Computed values

crystal; space group; case; theory; remark; result
two-atom system of uncharged Ne and Ba in free space; -; classical trajectories on the repulsive branch of the lowest potential curve found, at the stated c.m. energy; scalar-relativistic MP2; "not checked against measurements; the basis may hold a barely bound electron too tightly"; momentum-transfer cross section (at 3000 eV) 0.499 Å²
otherwise H-terminated Ge(110); -; band of the bend of GeH bonded to three Ge (4 modes per cell) at the reacting site after the step GeH4(g) → GeH3* + H* (at two bonded surface atoms (bare Ge and bare Ge)), 1.4 nm² per periodic cell; DFT (PBEsol); "not checked against measurements; the product may have lower forms"; infrared intensity (per cell, field normal to the surface) 2.4 km/mol
methylated a-SiO2 representing SiOCH, with surface densities of 2.8 nm⁻² for Si-CH3 and 1.4 nm⁻² for OH; -; "reaction O-[C3H9Si]* + MoO2Cl2 → O-MoOCl2(O[C3H9Si])* at a full inhibitor layer of (dimethylamino)trimethylsilane (bound by SiMe3(NMe2) + H* → SiC3H9* + C2H7N; 0.7 per nm²), in-plane cell area 1.45 nm²"; ωB97M-V//r2SCAN+rVV10; "not checked against measurements; one patch of a glass that a learned potential made; the slab may have a lower form"; "transition-state energy (relative to the separated reactants) 1.01 eV; activation barrier (from the adsorbed state) 1.50 eV; reaction energy (from the separated reactants to the adsorbed products) -0.53 eV"
a shorted capacitor of monoclinic (P21/c) Hf0.5Zr0.5O2 (001) between Mo(110) electrodes; -; 8 cation planes thick, ordered alloy, clamped to the polar phase's lattice, twofold axis a along the polar phase's long axis, bcc Mo strained to fit the film, abrupt single-domain model, planes counted from an interface, mean of both sides; r2SCAN+rVV10; not checked against measurements; "density of states at the Fermi level in cation plane 1 0.125 per eV per cation; density of states at the Fermi level in cation plane 2 0.0043 per eV per cation; density of states at the Fermi level in cation plane 3 0.000325 per eV per cation; density of states at the Fermi level in cation plane 4 1.95e-05 per eV per cation"
gas-phase reaction Si(CH3)3(N(CH3)2) + cyclo[NHSiH2NHSiH2] → Si(CH3)3(cyclo[NSiH2NHSiH2]) + HN(CH3)2; -; "second reactant: a molecular model of a silazane ring of two Si; surface modeled: silicon nitride"; ωB97M-V//ωB97X-D3(BJ); "not checked against measurements; a structure keeps a stray imaginary mode"; activation enthalpy at 298 K (from separated reactants, singlet path) 107.4 kJ/mol
beta-MoSi2; P6222; fluorine interstitial; DD-RSH-CAM; -; "distance from the F atom to its nearest neighbour, Si (charge +1) 1.74 Å; distance from the F atom to its nearest neighbour, Si (charge -1) 1.66 Å"
O interstitial near the amorphous HfO2/amorphous SiO2 interface; -; 0.3 Å inside a-HfO2 from interface 2, coordinated by 2 O (q = +2) or by 1 Hf and 1 Si (q = -2); HSE06 hybrid DFT; one site in one model; "net spin moment (charge state +1) 1 μB; length of the O atom's shortest bond, to O (charge state +1) 1.324 Å; intrinsic atomic orbital (IAO) charge of the O atom (charge state +1) -0.11 e; largest Hirshfeld spin of one atom, on O (charge state +1) 0.64 μB"
a-InGaZnO4 (cooling rate 270 K/ps); -; "O atom (bonded to 3 In; 3.35 Å from the defect) at interstitial H (charge -1; as H on metal; nearest metals In at 1.7 Å, Zn at 3.0 Å, Ga at 3.2 Å, Zn at 3.4 Å and Zn at 3.5 Å)"; r2SCAN meta-GGA; "such values missed their lab check; a learned potential made the glass; usually not the lowest form at this charge"; "quadrupole coupling C_Q of ¹⁷O 5.35 MHz; field-gradient asymmetry η 0.19"
hcp-Ru STGB (10-11)[1-210] with O solute; -; areal solute density 1/0.66 nm⁻²; RPBE; the same calculation in r2SCAN missed its lab check; segregation energy from an interstitial site in bulk Ru (negative if bound) (most stable site) -0.77 eV
gas-phase reaction ZnCp2 → ZnCp + Cp; -; -; CCSD(T)//PBE0-D3(BJ); not checked against measurements; bond dissociation enthalpy at 298 K 264.4 kJ/mol
Si; -; substitutional carbon dopant complexed with the cobalt interstitial, charge 0, spin 1/2, about C2v symmetry, nucleus: Si with 4 Si at 2.33 to 2.40 Å and 1 Co at 2.34 Å, 2.34 Å from the atom with the most spin, mean of 2 alike; HSE06 hybrid DFT; -; "net spin on the atom (in its Voronoi cell) 0.016 electrons; net s spin on the atom (in its PAW sphere) 0.001 electrons; net p spin on the atom (in its PAW sphere) 0.013 electrons; net d spin on the atom (in its PAW sphere) -0.003 electrons"
the gas-phase ligand exchange AlF3 + SiH2Cl2 → AlHF2 + SiHCl2F; -; -; ωB97M-V//ωB97X-D3(BJ); not checked against measurements; "reaction enthalpy at 298 K 17.6 kJ/mol; Gibbs energy of reaction at 100 °C and 1 bar 13.3 kJ/mol; Gibbs energy of reaction at 200 °C and 1 bar 12.1 kJ/mol; Gibbs energy of reaction at 300 °C and 1 bar 10.8 kJ/mol; Gibbs energy of reaction at 400 °C and 1 bar 9.5 kJ/mol"
gas-phase dissociative electron attachment e⁻ + SiMe2(iPr) → SiMe(iPr)⁻ + CH3; -; -; ωB97M-V//ωB97X-D3(BJ); not checked against measurements; thermochemical threshold energy at 0 K 2.14 eV
free-standing ZrO2 slab (parent phase: monoclinic P21/c, orientation: (111), cation layers: 5); -; pristine surface, (2×1) cell; r2SCAN+rVV10; this method missed its lab check; "change from the bulk in the spacing between cation layers 1 and 2 (counted from the surface, mean of both faces) -0.2 %; change from the bulk in the spacing between cation layers 2 and 3 (counted from the surface, mean of both faces) 0.3 %"
alpha-Al2O3; R-3c; Cl on O's site next to interstitial H, charge +2, atom: Al with 5 O at 1.81 to 2.02 Å and 1 Cl at 2.13 Å, 2.1 Å from the defect; HSE06 ΔSCF on r2SCAN geometries; such values missed their lab check, which had only other elements; core-level Al 2p binding-energy shift (relative to the perfect crystal) 0.65 eV
the gas-phase dissociative electron attachment e⁻ + CoH2 → CoH⁻ + H; -; -; CCSD(T)//ωB97X-D3(BJ); "not checked against measurements; a ground state's spin is unsure"; thermochemical threshold energy at 0 K 1.89 eV
the gas-phase dissociation CFBrI → CBrI + F; -; -; CCSD(T)//ωB97X-D3(BJ); not checked against measurements; bond dissociation energy at 0 K 4.16 eV
SrTiO3 (perovskite, 8 f.u. cell, 1 La in place of Sr, 1 N in place of O); -; lowest-energy config. found, stress = 0, SG P1, pseudocubic a ≤ b ≤ c, single domain, 0 K, const. strain; DFT (PBEsol); "the same calculation in r2SCAN+rVV10 missed its lab check; a very soft mode makes the permittivity uncertain along one axis; functionals disagree on whether it's polar; the cell is polar, so this may be a frozen ferroelectric's response; omits the quantum motion that keeps real SrTiO3 non-polar"; "mean static permittivity 293; static permittivity along a 321; static permittivity along b 220; static permittivity along c 338"
the reaction Ni(cyclo[CCHCHCHCH])(Cp)* → Ni(Cp)* + cyclo[CCHCHCHCH]* on Ni/Si-terminated NiSi(111); -; -; optB88-vdW//rev-vdW-DF2; this method puts whole depositions too far uphill; reaction energy (each species adsorbed separately) -0.42 eV
the reaction CH3C(O)2CHC(CH2)O* → CH3C(O)2CHC(CH)O* + H* on Mo(110); -; -; rev-vdW-DF2; -; "C-H distance in the transition state (breaking bond) 1.62 Å; magnitude of the transition state's imaginary frequency (rigid slab) 1077 cm-1; net Bader charge on the adsorbate in the transition state -2.59 e; zero-point correction to the forward barrier -0.16 eV"
the aqueous cleavage of the Si-H bond of Si(SiH3)2(OH)-H (a cluster model of silicon) by water; -; 3 further explicit waters, in pure water, associative path; ωB97M-V/C-PCM//B3LYP-D4; this method missed its lab check; "Gibbs energy of the reactant complex relative to the separated reactants (25 °C) 14.0 kJ/mol; Gibbs energy of the intermediate relative to the separated reactants (adduct, 25 °C) 100.2 kJ/mol; Gibbs energy of the second transition state relative to the separated reactants (Si-H breaks and H transfer, 25 °C) 109.0 kJ/mol; Gibbs energy of the product complex relative to the separated reactants (25 °C) -60.9 kJ/mol"
F-43m InAs host with magnesium incorporated at 3.12% of the indium lattice positions (5.6×10²⁰ cm⁻³); -; periodic dopant array, charge state q = 0, cell fixed to the undoped r2SCAN+rVV10 lattice, no SOC; TASK on r2SCAN geometries; not checked against measurements; number of free holes per dopant 1
Zr in place of Ti at the 180° domain wall on (100) in tetragonal PbTiO3; -; with a and b clamped to SrTiO3, charge 0, defect at (0.5, 0.5, 0.5) of the non-polar parent's cell, one defect per 65 Å² of wall, wall moving held flat; PBEsol on r2SCAN+rVV10 geometries; not checked against measurements; "barrier for the wall to step through the defect (easier direction) 0.227 eV; barrier for the wall to step through the defect (harder direction) 0.228 eV; highest overall climb for the wall to pass the defect (easier direction) 0.383 eV; highest overall climb for the wall to pass the defect (harder direction) 0.384 eV; barrier for the same area of wall without the defect 0.317 eV"
amorphous In-Ga-Zn-O (In:Ga:Zn = 2:3:1); -; "In atom (bonded to 5 O; to 6 O without the defect; 2.60 Å from the defect) at an O vacancy holding one H (charge -1; as H on metal; the missing O was bonded to 2 In, 1 Ga and 1 Zn; nearest metals In at 1.5 Å, In at 1.8 Å, In at 2.6 Å, In at 2.8 Å and Ga at 3.4 Å)"; r2SCAN meta-GGA; "such values missed their lab check, which had only other elements; a learned potential made the glass; metals trap two of the electrons, and in HSE06 such forms are almost never as stable as charge +1"; "quadrupole coupling C_Q of ¹¹⁵In 170 MHz; field-gradient asymmetry η 0.85"